Simulation summary

vdW-DF2 run on CrTiWN3 in P3m1, No. 156, neutral oxygen interstitial defect, supercell of 24 atoms (remark: doubtful) finished: density of states within about 0.4 eV of the Fermi level = 0.463 states/eV per atom, spin polarisation near the Fermi level = 5.47 %, net spin moment of the cell = 0.939 μB, largest spin moment on one atom = 1.770 μB
PBE0 run on In4AsSb3 in I-42m, neutral Sb-on-As antisite, 32-atom cell finished: theoretical widest gap near the Fermi level = 0.833 eV, theoretical gap between filled and empty levels = 0.833 eV
r²SCAN run on Ca2RhNiGe2 in P-4m2, No. 115, substitutional platinum impurity at the rhodium site, sublattice concentration 1/4 finished: substitution energy = -0.14 eV
HSEsol run on AgCuHgSiS4 in I-4, No. 82, (100) surface, 8.3-Å-thick slab finished: theoretical band gap = 0.55 eV
r²SCAN+SOC run on SrCa2Zn2Si2 in R-3m, No. 166, (11-20) surface, 8.3-Å-thick slab finished: density of states within about 0.2 eV of the Fermi level = 0.547 states/eV per atom
SevenNet-l3i5 (machine-learned potential) run on Fe12B5Si in Immm, No. 71, neutral iron-site vacancy (14-fold site), 36-atom host supercell, chemical potentials taken from the elemental phases finished: formation energy = 1.58 eV
GGA-PBEsol run on TiCoSi in P-62m, Hf substituting for Ti, 1 in 9 finished: substitution energy = 0.10 eV
MACE-MPA-0 (machine-learned potential) run on Ni6Ge2Si in P-62m, No. 189 finished: lowest optical phonon at the zone centre (negative if imaginary) = 100.2 cm⁻¹
r²SCAN run on BaOsCoO6 in P312, No. 149, neutral hydrogen interstitial defect, supercell of 27 atoms finished: net spin moment of the cell = 4 μB, largest spin moment on one atom = 0.907 μB
HSE run on Sc2CoAl4Ge2 in I4/mmm, No. 139, (100) surface, 4.0-Å-thick slab finished: density of states within about 0.2 eV of the Fermi level = 0.511 states/eV per atom
r²SCAN run on HgMnF6 in R-3, neutral F vacancy, 32-atom cell finished: mean outward shift of the defect site's first shell of neighbours = -0.138 Å, largest shift of a host atom = 0.611 Å
r²SCAN+rVV10 run on LaI2 in Cm, No. 8, neutral lanthanum-site vacancy, supercell of 36 atoms finished: density of states within about 0.4 eV of the Fermi level = 0.664 states/eV per atom